First-principles data

hybrid DFT (HSE06) run on BiTiZr₆ (space group P3̄, #147) (remark: doubtful: it includes the strain energy of another functional's geometry) finished: energy relative to the ordered Pm3̄ structure = 3.194 meV per atom
HISS run on F₆RaRb (space group P3, #143) (remark: doubtful: it includes the strain energy of another functional's geometry) finished: energy relative to the ordered Pm3̄ structure = -241.3 meV per atom
SCAN+rVV10 run on Cr6SnSi (space group P-3) (remark: doubtful: it includes the strain energy of another functional's geometry) finished: energy relative to the ordered Pm3̄ structure = -2.900 meV per atom